DFT results

Q: What does r2SCAN give for a Ti–vacancy defect pair (TiSi–VN) in beta-Si3N4 (in its lowest form at each charge) (remark: the supercell may bias an open shell's anisotropy; not checked against measurements)?
A: The algebraically smallest eigenvalue of Pij, the elastic dipole tensor, in the 0 charge state (positive if the crystal expands) is 0.7 eV, the middle principal value of the elastic dipole tensor Pij at q = 0 (positive = expands the crystal) is 2.8 eV and the maximum eigenvalue of the elastic dipole tensor Pij for q = 0 (positive = expansive) is 4.9 eV.

Q: What does r²SCAN on r²SCAN+rVV10 geometries give for a free-standing (010) film of 6 cation layers cut from non-polar orthorhombic (Pbcn) ZrO2 (indexed on a 5.0 × 5.6 × 5.2 Å cell, with 1 H2O taken up on each face per 26 Å² cell) (remark: the same calculation in r2SCAN+rVV10 missed its lab check; the Pbcn crystal isn't quite a minimum; the bare film is only metastable; it may have no barrier to the lower form; only metastable)?
A: The integral adsorption energy per H2O, starting from the uncovered film (negative for exothermic uptake) is -3.276 eV.

Q: What does r2SCAN give for a Ga atom (bonded to 4 O; 3.53 Å from the defect) at an O vacancy (charge 0; the missing O was bonded to 2 In and 2 Ga; nearest metals Ga at 1.7 Å, Ga at 1.8 Å, In at 2.0 Å, In at 2.4 Å and In at 3.5 Å) in a-InGaZnO (In:Ga:Zn = 3:2:1) (remark: such values missed their lab check; a learned potential made the glass; includes a lasting rearrangement of the glass)?
A: The quadrupole interaction constant C_Q of the ⁷¹Ga nucleus is 15.5 MHz and the asymmetry parameter η of the electric field gradient tensor is 0.16.

Task: estimate the PBEsol result for diffusion of the pair of substitutional Sn and a vacancy on Si sites along the (211) twin boundary in C11b MoSi2 (remark: not checked against measurements; may be too low, as the bulk's cell is small).
Answer: segregation energy of the defect from the MoSi2 lattice interior (negative = trapped at the boundary) -2.26 eV

Q: What does r²SCAN molecular dynamics give for one impact of a neutral 25 eV He atom on clean W(100) surface (incident along the normal, on a line that passes 1.63 Å from W at the top and 1.06 Å from W 1.5 Å below the top, slab at 0 K, depths below the host's highest atom, negative above it) (remark: one trajectory, not a mean)?
A: The nearest-neighbor distance of the projectile at t = 12.2 fs is 1.29 Å, the nearest-neighbor distance of the projectile at t = 14.7 fs is 1.34 Å, the nearest-neighbor distance of the projectile at t = 26.1 fs is 1.04 Å, the nearest-neighbor distance of the projectile at t = 56.6 fs is 1.39 Å, the nearest-neighbor distance of the projectile at t = 114 fs is 1.53 Å and the nearest-neighbor distance of the projectile at t = 215 fs is 1.68 Å.

Q: What does ωB97M-V//r²SCAN+rVV10 give for the reaction Al* + 3 F* + CH3COOH(g) → Al vacancy + AlF2(CH3COO)(g) + HF(g) at a top Al atom (originally bonded to 5 F) on five-coordinate site of α-AlF3(01-12) (1.92 nm² cell) (remark: r2SCAN+rVV10 missed its lab check on which materials etch)?
A: The net reaction energy per atom removed is 4.98 eV.

Q: What does r²SCAN ΔSCF give for a Si–Sr defect pair (SiLa–SrLa) in hexagonal La2O3 (charge -2, atom: Sr with 7 O at 2.44 to 3.03 Å, part of the defect) (remark: such values missed their lab check, which had only other elements)?
A: The ΔEB(Sr 3d) relative to Sr_La (q = -1) is 0.30 eV, the initial-state contribution to the Sr 3d core-level shift relative to substitutional Sr on the La site in charge state -1 is 0.28 eV and the final-state contribution to the Sr 3d core-level shift relative to Sr on the La site in charge state -1 is 0.02 eV.

Q: What does rev-vdW-DF2 give for an ordered monolayer of the amine C18H39N (R-NH2 → RNH2*, R = octadecyl) on β-Ga2O3, clean (010) surface (1.46 molecules per nm², 1 per cell)?
A: The no. of gauche bonds in tails is 0 per cell, the average number of molecule–surface bonds is 1 per molecule and the distance from the adsorbed molecule's N to the surface Ga it is bonded to is 2.02 Å.

Q: What does rev-vdW-DF2 give for an ordered monolayer of the sulfonic acid C6H6O3S (R-SO3H → RSO3* + ½ H2, R = phenyl) on bare Ag(111) surface (3.97 molecules per nm², 2 per cell)?
A: The average number of molecule–surface bonds is 3 per molecule and the mean bonding distance between oxygen in the molecule and silver in the surface is 2.32 Å.

Q: What does RPBE on r²SCAN geometries give for W replacing Si (WSi) in Si2 Zr1 in Cmcm (the lowest of the inequivalent sites, rich limits set by the pure elements or spontaneous vacancies, ignoring other compounds) (remark: not checked against measurements)?
A: The defect formation energy of dissolved W, Zr-rich chemical potentials, bulk W reference is 1.46 eV and the defect formation energy of dissolved W, Si-rich chemical potentials, bulk W reference is 2.29 eV.

Task: estimate the r2SCAN result for Al diffusion along the coincidence interface of Cu(111) with Ti(0001) (matched at 4:3 surface cells, rotated by 30°, Ti strained by -0.6% and -0.6%) (remark: this method missed its lab check; an idealized interface; may depend on the cell's width).
Answer: relative energy of the Al interstitial or interstitialcy, referenced to the most stable Al state there 1.98 eV

Q: What does HSE06 give for Nb replacing Sb (NbSb) in Bi1 Sb1 Te3 in P2/m (an ordered alloy) (remark: an unsure finite-size correction; spin-orbit coupling matters here, and is left out; less sure for a partly filled d or f shell; a charge may not be stable; this method missed its lab check)?
A: The charge-state transition level (+/2+) referenced to the VBM is 0.11 eV, the charge-state transition level (+/2+) under the CBM is 0.53 eV, the charge-state transition level (0/+) referenced to the VBM is 0.26 eV, the charge-state transition level (0/+) under the CBM is 0.37 eV, the charge-state transition level (-/0) referenced to the VBM is 0.55 eV and the charge-state transition level (-/0) under the CBM is 0.09 eV.

Q: What does HISS give for an In–Fe defect pair (In_Si–Fe_i) in diamond cubic Si in Fd-3m (net spin 4 μB at charge +1 and 3 μB at charge 0) (remark: such values missed their lab check)?
A: The vertical emission energy for radiative electron capture at charge state +1 is 1.08 eV, the vertical defect-to-conduction-band transition energy, initial charge 0 is 1.24 eV, the Eem for hole capture at q = 0 (vertical, if radiative) is 0.18 eV and the E_abs for hole photoemission to the valence band from q = +1 (vertical) is 0.35 eV.

Q: What does HSE06 on r²SCAN+rVV10 geometries give for calcium and hafnium co-doped AlN, hexagonal BN-like polymorph with planarity enforced, 8.33% and 8.33% of cation sites respectively (clamped to the wurtzite phase's (0001) plane at +3% biaxial strain, one quasi-random Al40Ca4Hf4N48 cell) (remark: not checked against measurements)?
A: The E_VBM − E_VBM(wurtzite film), aligned at the anions is 0.73 eV and the lowest unoccupied level with respect to that of the wurtzite film, using the anions for alignment is -0.01 eV.

Q: What does r²SCAN on HSE06 geometries give for a Ge–Mg defect pair (GeAl–MgAl) in wurtzite AlN (charge -1, spin 1/2, about C1 symmetry, nucleus: N with 3 Al at 1.86 to 1.88 Å and 1 Ge at 1.99 Å, 1.99 Å from the atom with the most spin) (remark: this charge is never the stable one; in a test radical the isotropic part was over 25% off the all-electron value)?
A: The ¹⁴N Fermi contact hyperfine constant is 77.2 MHz and the dipolar hyperfine coupling T of ¹⁴N (A∥ = A_iso + 2T) is 6.68 MHz.

Task: estimate the RPBE result for Co in P6_3/mmc (in shear on (0001) along [2-1-10], other stresses relaxed) (remark: past the first instability in PBEsol).
Answer: shear stress based on instantaneous area at a shear strain γ of 12.2% 7.80 GPa, shear stress based on instantaneous area at a shear strain γ of 14% 8.04 GPa, shear stress based on instantaneous area at a shear strain γ of 15.8% 7.89 GPa and shear stress based on instantaneous area at a shear strain γ of 17.5% 7.34 GPa

Task: estimate the r2SCAN result for C substituting for Si at the metastable form of the coincidence interface of Si-terminated NiSi2(111) with O-terminated α-quartz SiO2(0001) (one solute atom per 0.88 nm², matched at 7:4 surface cells, rotated by 19.1°, SiO2 strained by 2.4% and 2.4%) (remark: this method missed its lab check; an idealized interface, with no sites tried inside the SiO2; the partner has distorted; the clean interface may be only metastable; a lower, rearranged form isn't counted; may depend strongly on the coverage; the conductor would break within itself first; the fracture surfaces are metastable; the bare oxygen-rich face may have a lower form).
Answer: free-surface minus interface segregation energy per solute atom (Rice-Wang, negative = embrittling), with the solute on the NiSi2 fracture surface -0.49 eV and W_sep(segregated) − W_sep(clean) per unit area, solute on the NiSi2 fracture surface -0.09 J m-2

Q: What does ωB97M-V/C-PCM//B3LYP-D4 give for the aqueous Hf(OH)3-OHf(OH)3 + H3PO4 reaction (Hf–O cleavage, HfO2 cluster model) (4 further explicit waters, etchant at 1 mol/L, a path on which the metal first binds the new group) (remark: this method missed its lab check; includes the metal's uptake of water; the metal may hold too few waters; forms with a further bridge, which can be much lower, were left out)?
A: The Gibbs free energy of the reactant complex relative to the separated reactants at 25 °C is -191.9 kJ mol⁻¹, the relative Gibbs energy of TS1 (Hf-O formation, 25 °C, separated reactants taken as zero) is -137.4 kJ mol⁻¹, the relative Gibbs energy of intermediate 1 (bond intact, new group other than H2O on the metal center, 25 °C, separated reactants = 0) is -199.7 kJ mol⁻¹, the G(INT2) − G(separated reactants) at 25 °C (bond intact, new non-aqua ligand on the metal) is -140.1 kJ mol⁻¹, the ΔG(separated reactants → Hf-O cleavage TS3) at 25 °C is -141.0 kJ mol⁻¹ and the Gibbs free energy change from the separated reactants to the product complex at 25 °C is -181.9 kJ mol⁻¹.

Task: estimate the r²SCAN on HSE06 geometries result for Mg on Hf's site next to N on O's site in monoclinic HfO2 in P21/c (charge 0, spin 1/2, on the O site with 3 Hf at a mean 2.08 Å, about C1 symmetry, nucleus: Mg with 6 O at 2.01 to 2.29 Å and 1 N at 2.37 Å, part of the defect, 2.37 Å from the atom with the most spin).
Answer: ²⁵Mg quadrupolar coupling constant CQ 5.48 MHz and net unpaired spin inside the atomic Voronoi polyhedron 0.011 electrons

Task: estimate the HISS result for an O vacancy with added N near the interface of amorphous Al2O3 on amorphous InGa3Zn2O8 (0.7 Å into the amorphous Al2O3 from interface 1) (remark: one site in one model; the passivant doesn't stay bonded at the defect; includes a wider rearrangement of the stack; an unsure charge correction; the same calculation in HSE06 missed its lab check).
Answer: Et − Ev (+5/+4), a-InGa3Zn2O8 1.86 eV

Q: What does r²SCAN on HSE06 geometries give for C on N's site next to C on N's site in BN in F-43m (charge +1, spin 1/2, about C2v symmetry, nucleus: B with 3 N at 1.56 to 1.57 Å and 1 C at 1.57 Å, 1.57 Å from the atom with the most spin, mean of 4 alike) (remark: in a test radical the isotropic part was over 25% off the all-electron value)?
A: The isotropic hyperfine parameter a for ¹¹B is -7.90 MHz and the b(¹¹B) (A∥ = a + 2b) is 0.95 MHz.

Task: estimate the collision-limit rate theory on PBE0-D3(BJ)//ωB97X-D3(BJ) result for the abstraction reaction SiH3N(CH3)2 + Br → SiH2N(CH3)2 + HBr in the gas phase (remark: no saddle was found, and the real rate may be far lower).
Answer: log10 of an upper bound on the high-pressure-limit rate coefficient in cm³ molecule⁻¹ s⁻¹ at 100 °C -9.5, log10 of an upper bound on the high-pressure-limit rate coefficient in cm³ molecule⁻¹ s⁻¹ at 200 °C -9.4, log10 of an upper bound on the high-pressure-limit rate coefficient in cm³ molecule⁻¹ s⁻¹ at 300 °C -9.4 and log10 of an upper bound on the high-pressure-limit rate coefficient in cm³ molecule⁻¹ s⁻¹ at 400 °C -9.3

Q: What does RPBE//rev-vdW-DF2 give for the SiH2Cl2* → SiH2Cl* + Cl* reaction on Ru-precovered (16.5 Ru/nm²) RuSi(110) of CsCl type with Ru/Si termination (0.97 nm² cell) (remark: the surface itself rearranges; the program warned about an electronic state; an adsorbed state may be short-lived; a lower path, on which other bonds change too, may exist; the path may rise further; only an estimate, as no saddle converged; the top lies below the separated reactants or products)?
A: The ETS − E(separately adsorbed products) is 2.01 eV.

Q: What does r²SCAN on r²SCAN+rVV10 geometries give for the reaction Si-O + HBr → Si-Br + H-O of one molecule with one Si-O bond in BPSG with an atomic ratio B:P:Si = 3:2:14 (modeled as Si28B6P4O75) (at one 1.61 Å bond picked as typical, with the attacked Si bonded to 4 O, and the leaving O to 2 Si at an angle of 150° to the bond) (remark: the same calculation in r2SCAN+rVV10 missed its lab check on reaction energies; the glass is a bond-switching model)?
A: The ΔE_rxn (vs. free molecule + empty glass, negative = favourable) is 1.49 eV.

Q: What does r2SCAN give for an H on metal at an O vacancy holding one H (charge -1; with two electrons trapped on metals) in amorphous In-Ga-O with In:Ga = 1:2 (remark: such values missed their lab check, which had only other elements; a learned potential made the glass; some sites may ionize in a larger cell; some sites aren't minima in HSE06; some sites include a lasting rearrangement of the glass; most sites are probably less stable than at charge +1)?
A: The avg. absolute ²H QCC (C_Q, 25 sites) is 0.074 MHz, the minimum magnitude of the ²H quadrupolar coupling constant C_Q over 25 sites is 0.040 MHz, the largest ²H NMR quadrupolar coupling magnitude C_Q in a set of 25 sites is 0.094 MHz, the 1σ spread in the magnitude of C_Q(²H) across 25 sites is 0.016 MHz, the mean ²H abs(C_Q), 9 sites bonded to 1 Ga is 0.080 MHz and the mean ²H abs(C_Q), 6 sites bonded to 2 Ga is 0.079 MHz.

Task: estimate the ωB97M-V/SMD//B3LYP-D4 with no outer waters result for the aqueous conversion of [Mn(CH2N5)2(H2O)4] (octahedral, sextet, ligand bound by 2 ring N) to [Mn(CH2N5)2(H2O)3] (trigonal bipyramidal, sextet, ligand bound by 2 ring N) (balanced by liquid water; ligand, in any protonation state: 5-aminotetrazolate) (remark: not checked against measurements).
Answer: standard free energy change ΔG° at 25 °C 18.9 kJ mol⁻¹

Q: What does r2SCAN give for R3m InGaZnO4 with Sb substituted for 6.25% of the Ga atoms (7.7×10²⁰ cm⁻³) (crystal with Ga and Zn in separate layers, periodic array of neutral dopants, at the undoped r2SCAN lattice, site symmetry 3m, no spin-orbit coupling) (remark: not checked against measurements; another form is close in energy, and other methods may prefer it)?
A: The VBM shift upon doping, with host-core alignment is 0.000 eV, the spectral weight PKm(k) of the valence band edge state is 98 % and the percentage contribution of antimony to the valence band maximum (VBM) is 0.1 %.

Task: estimate the PBEsol result for the Mg-doped (20-21)[1-210] symmetric tilt grain boundary in hcp Ru (1.39 solute atoms per nm²) (remark: the same calculation in r2SCAN missed its lab check).
Answer: ΔE_seg of the lowest-energy segregation site vs. the most stable bulk Ru site (negative = favourable) -1.00 eV

Task: estimate the optB88-vdW//rev-vdW-DF2 result for hfac* → CF3C(O)CC(CF3)O* + H* on the Ir(100) surface (hfac: hexafluoroacetylacetonate) (remark: the same calculation in rev-vdW-DF2 missed its lab check).
Answer: activation energy from the adsorbed reactant 0.91 eV

Task: estimate the r²SCAN+rVV10//rev-vdW-DF2 result for the reaction Rh(C2H4)2(Cp)* → Rh(C2H4)(Cp)* + C2H4* on Rh(111) precovered with 12.7 H per nm² (1.57 nm² cell) (remark: the same calculation in rev-vdW-DF2 missed its lab check on clean surfaces' barriers; only an estimate, as no saddle converged; the slab's lower magnetic state isn't used).
Answer: activation energy from the adsorbed reactant 1.35 eV and ETS(covered) − ETS(clean), both relative to the gas phase 0.12 eV

Task: estimate the DD-PBE0 on HSE06 geometries result for a Ga–N defect pair (GaAl–NO) in alpha-Al2O3 (charge +2, spin 1/2, about C1 symmetry, nucleus: Al with 5 O at 1.84 to 1.98 Å and 1 N at 1.96 Å, 1.96 Å from the atom with the most spin).
Answer: ²⁷Al quadrupolar coupling constant 4.39 MHz and net unpaired spin inside the atomic Voronoi polyhedron -0.004 electrons

Q: What does r²SCAN+rVV10 give for the reaction In-O + NH3 → In-NH2 + H-O of one molecule with one In-O bond in glassy In2O3 (at one 2.24 Å bond picked as typical, with the attacked In bonded to 6 O, and the leaving O to 4 In at angles of 99°, 100° and 103° to the bond, in the product) (remark: a learned potential made the glass; other bonds change too; the attacked bond doesn't fully break)?
A: The Bader atomic charge Q of the attacked indium centre is 1.91 e, the Bader charge on the leaving O atom is -1.32 e, the Bader charge of the nitrogen from the molecule is -1.39 e and the Bader charge of the transferred hydrogen is 0.64 e.